Simulation summary

formula & theory & energy of the triplet relative to the singlet [kJ/mol] \\
\hline
gaseous Ni(NH2NH)(EtCp) & PBE0-D3(BJ)//ωB97X-D3(BJ) & 13.9 \\
gaseous Ru(cyclo[CHCHCHCHN])(Si(OH)3) & PW6B95-D3(BJ)//ωB97X-D3(BJ) & 58.5 \\